First-principles data

## clean Si(111)-2×2 with adatoms, reaction SiH2Cl2(g) → SiHCl2* + H* (dissociative adsorption; SiHCl2 goes to the Si adatom and H to the Si rest atom) at an adatom and the nearest rest atom (bare Si and bare Si), 1.54 nm² cell
transition-state theory on HSE06-D3(BJ)//r2SCAN+rVV10 results
remark: r2SCAN+rVV10 missed its lab check on barriers
log10 of the rate constant of crossing the barrier in s⁻¹ (from the adsorbed state, 800 °C): 9.6
log10 of the rate constant of crossing the barrier in s⁻¹ (from the adsorbed state, 1000 °C): 10.0

## Cl in place of one Ti atom 2.8 Å below the Si/Ti-terminated C54-TiSi2(131) surface, axes a < b < c, Cl relaxes off the site
rev-vdW-DF2 results
remark: metastable, as a structure with a displaced host atom lies over 1 eV lower
height of Cl above the clean surface's top atoms: -1.88 Å
displacement of Cl from the lattice site: 1.00 Å
distance from Cl to the nearest Si: 2.38 Å
distance from Cl to the nearest Ti: 2.39 Å
Bader charge of Cl: -0.77 e
largest displacement of a host atom: 1.16 Å

## bixbyite indium(III) oxide in Ia-3, manganese substitutional on indium (Mn_{In}), charge +1, spin 3/2, on the In site with 6 O at a mean 2.18 Å, about S6 symmetry, nucleus: In with 6 O at 2.12 to 2.28 Å, 3.31 Å from the atom with the most spin, mean of 6 alike
r2SCAN on HSE06 geometries results
remark: the isotropic part lacks core polarization
isotropic ¹¹⁵In hyperfine coupling a: 37.1 MHz
axial ¹¹⁵In hyperfine coupling b (A∥ = a + 2b): 1.58 MHz

## a-InGaZnO (In:Ga:Zn = 3:1:2), O atom (neighbours Ga at 1.83 Å (which has 4 O), Ga at 2.02 Å (4 O), Zn at 2.12 Å (4 O), In at 2.14 Å (5 O); 1.69 Å from the defect) at an O vacancy (charge +2; the missing O was bonded to 1 In, 1 Ga and 2 Zn; nearest metals Ga at 1.9 Å, In at 2.4 Å, Zn at 2.4 Å, Zn at 2.9 Å and Zn at 3.0 Å)
LAK ΔSCF on r2SCAN geometries results
remark: not checked against measurements; a learned potential made the glass; includes a lasting rearrangement of the glass; without the cell's charged background, about 0.2 eV higher per unit of positive charge
core-level O 1s binding-energy shift (relative to its element's mean in the defect-free film): 0.84 eV

## gaseous CaH2
PBE0-D3(BJ) results
dipole moment: 4.21 D
HOMO energy: -5.78 eV
calculated HOMO-LUMO gap: 4.16 eV
zero-point energy: 17.1 kJ/mol
standard entropy at 298 K: 221 J/(mol K)
harmonic wavenumber of the strongest infrared band: 1255 cm-1

## indium gallium zinc oxide (ZnInGaO4) in R3m, chromium substitutional on indium (Cr_{In}), ordered structure, neutral charge state, 3 unpaired electrons, defect concentration 1×10²⁰ cm⁻³
PBEsol (partly with r2SCAN force constants) + T-matrix and Boltzmann transport results
remark: the same calculation in r2SCAN missed its lab check; leaves out scattering by the defect's spin or reorientation; the real, disordered material conducts heat much less well
mean phonon-defect scattering rate from the force-constant change alone (0.5 THz): 0.0024 ns⁻¹
mean phonon-defect scattering rate from the force-constant change alone (1 THz): 0.038 ns⁻¹
mean phonon-defect scattering rate from the force-constant change alone (1.5 THz): 0.22 ns⁻¹
mean phonon-defect scattering rate from the force-constant change alone (2 THz): 0.75 ns⁻¹
mean phonon-defect scattering rate from the force-constant change alone (3 THz): 12 ns⁻¹
mean phonon-defect scattering rate from the force-constant change alone (4 THz): 22 ns⁻¹

## HfO2 on In-terminated InP(001), In atom (bonded to 4 P at 2.54 to 2.55 Å; 6.5 Å into the InP from the interface) in a stack
r2SCAN ΔSCF on HSE06 geometries results
remark: atoms' shifts narrowly missed their lab check; one small model of the interface
core-level In 3d binding-energy shift (relative to the mean line inside the InP): 0.00 eV

## a-Si3N4 with 4.3 NH2/nm² and 4.3 NH/nm², O atom (in C7H6O; bonded to C, and to Si of the surface) of reacted benzaldehyde (inserted into a surface Si-N bond), adsorbed at an areal density of 0.86/nm²
HSE06 ΔSCF on r2SCAN+rVV10 geometries results
remark: not checked against measurements; one small patch, and a learned potential made the glass; the surface is metastable, as it has a lower form; other products may be lower
core-level O 1s binding-energy shift (relative to O bonded to C in gaseous benzaldehyde): -0.89 eV

## iridium (Ir) in Fm-3m, randomly distributed O interstitials, defect-to-lattice-site ratio 12.0:100
r2SCAN on PBEsol geometries results
rough share of the projected density of states at the Fermi level (on Ir): 99 %
rough share of the projected density of states at the Fermi level (on O): 1 %

## reaction CH* → C* + H* on Si-terminated IrSi(011) (axes b < a < c)
harmonic transition-state theory on rev-vdW-DF2 results
remark: this method missed its lab check on barriers; the surface itself rearranges
log10 of the forward rate constant in s⁻¹ (200 °C): -0.7
log10 of the forward rate constant in s⁻¹ (300 °C): 1.7
log10 of the forward rate constant in s⁻¹ (400 °C): 3.5
log10 of the backward rate constant in s⁻¹ (300 °C, per site at unit coverages): 6.8

## an interstitial O2 molecule in amorphous Ga-Zn oxide (Ga:Zn = 1:1), at a site beside a void where it rests at charge 0 as a triplet O2 molecule, with O bonded to no metal, and O bonded to no metal, Fermi level at the conduction band minimum, against O2 gas
r2SCAN results
remark: a learned potential made the glass; not checked against measurements, and a related check on crystals missed; without dispersion; one site in one model
formation energy (charge 0): 0.74 eV
formation energy (charge -1): 0.13 eV
formation energy (charge -2): -0.36 eV

## aqueous Ge(GeH3)2F–H + F⁻ reaction (Ge–H scission, cluster model of germanium), associative pathway, 3 additional explicit waters, etchant concentration 1 mol/L
ωB97M-V/SMD//B3LYP-D4 results
remark: this method missed its lab check
electronic energy of the reactant complex relative to the separated reactants: -33.4 kJ/mol
electronic energy of the intermediate relative to the separated reactants (adduct): -49.0 kJ/mol
electronic energy of the second transition state relative to the separated reactants (Ge-H breaks and H transfer): 100.3 kJ/mol

## ZrO2 in the polar orthorhombic Pca2_1 structure with Gd replacing 6.25% and Ti replacing 3.12% of the cations, charge-balanced by vacancies on 1.56% of the O sites, fully relaxed Zr29Gd2TiO63 supercell, one special quasi-random structure
r2SCAN+rVV10 results
mean Born effective charge of Gd: 4.09 e
mean Born effective charge of Zr: 5.36 e
mean Born effective charge of Ti: 4.94 e
mean Born effective charge of O: -2.68 e

## polar orthorhombic (Pca21) HfO2 with Ti on 6.25% of the cation sites, (111) film at +1% biaxial strain, one quasi-random Hf30Ti2O64 cell, uniform polarization reversal with oxygen crossing the cation planes, through Pbcm
r2SCAN+rVV10 results
volume per cation site (at the transition state): 32.62 Å³
calculated band gap (at the transition state): 3.46 eV

## hexagonal lanthana, nitrogen–nitrogen defect pair (N_{O}–N_{O}), lowest formation energy configuration for each q
HSE06 results
remark: the supercell may bias an open shell's anisotropy; not checked against measurements
change in formation energy at a hydrostatic volume change of -1.5% (charge +2, Fermi level at the valence band top): 183 meV
change in formation energy at a hydrostatic volume change of +1.5% (charge +2, Fermi level at the valence band top): -185 meV
change in formation energy at -2% biaxial strain in the (001) plane (charge +2, Fermi level at the valence band top): 296 meV
change in formation energy at +2% biaxial strain in the (001) plane (charge +2, Fermi level at the valence band top): -140 meV
change in formation energy at -1% strain under uniaxial stress along [100] in the most favourable orientation (charge +2, Fermi level at the valence band top): 72 meV
change in formation energy at +1% strain under uniaxial stress along [100] in the most favourable orientation (charge +2, Fermi level at the valence band top): -3 meV

## surface step SiCl3OC(CH3)(CHC(CH3)(O))* → SiCl2OC(CH3)(CHC(CH3)(O))* + Cl* on the Si-terminated CoSi2(111) surface
rev-vdW-DF2 results
remark: not checked against measurements; a lower, chelated state may have been missed
reaction energy (each species adsorbed separately): -0.86 eV

## 3-layer stack of InSe in AbbA CaaC AccA stacking, site letters run upward through the stack, cations lowercase and anions uppercase
r2SCAN+rVV10 results
remark: not checked against measurements
interlayer binding energy (per interface): 14.82 meV/Å²
electrostatic potential step (vacuum above minus below): -0.1 mV
out-of-plane 2D polarization (positive upward): -0.001 pC/m

## vapor-phase oxidative addition (OA) step Co(CO)3 + Si2H6 → Co(SiH3)2(CO)3
ωB97M-V//ωB97X-D3(BJ) results
remark: this method missed its lab check on activation energies
activation enthalpy at 298 K (from separated reactants, doublet path): -23.0 kJ/mol

## fcc-Cu(111)/bcc-Ta(110) (2 ML)/fcc-Cu(111) junction, bottom/middle/top, surface cell ratio 14:10:14, ε_max = 2.1%, in-plane rotation of close-packed rows between adjacent crystals 9° (lower interface), 9° (upper interface), twin-related leads
r2SCAN results
remark: this method missed its lab check; an idealized interface
work of adhesion (between the Ta and the upper Cu): 3.52 J/m²

## gaseous Ru(cod)(CO)3, name: tricarbonyl(1,5-cyclooctadiene)ruthenium
ωB97X-D3(BJ) results
Hirshfeld charge on the Ru atom: 0.27 e
Hirshfeld charge on the 1,5-cyclooctadiene ligand: -0.08 e
least positive Hirshfeld charge on one carbonyl ligand: -0.07 e
most positive Hirshfeld charge on one carbonyl ligand: -0.02 e

## gas-phase reaction RuO4 + Si(NH2)4 → RuO3(NHSi(NH2)3)(OH), second reactant: a molecular model of an amino group; surface modeled: silicon nitride
transition-state theory with Eckart tunneling on ωB97M-V//ωB97X-D3(BJ) results
remark: not checked against measurements; spin-contaminated; part of the path wasn't followed, so the barrier may be higher
log10 of the reaction probability per collision (100 °C, high-pressure limit): -21.9
log10 of the reaction probability per collision (200 °C, high-pressure limit): -18.3
log10 of the reaction probability per collision (300 °C, high-pressure limit): -15.9
log10 of the reaction probability per collision (400 °C, high-pressure limit): -14.1

## gallium nitride (GaN), arsenic–fluorine defect pair (As_{N}–F_{N}), charge +2, atom: Ga with 2 N at 1.87 Å, 1 As at 2.23 Å and 1 F at 2.28 Å, 2.2 Å from the defect
r2SCAN results
Bader charge of Ga (ground state): 1.38 e
change in the Bader charge of Ga (from the perfect crystal): -0.23 e

## gas-phase dissociative electron attachment e⁻ + MoO2(OMe)2 → MoO(OMe)2⁻ + O
r2SCAN-D4//ωB97X-D3(BJ) results
remark: not checked against measurements
thermochemical threshold energy at 0 K: 6.01 eV

## random zinc-blende In0.75Ga0.25P alloy
r2SCAN results
mean Bader charge of In: 0.97 e
mean Bader charge of Ga: 0.93 e
mean Bader charge of P: -0.96 e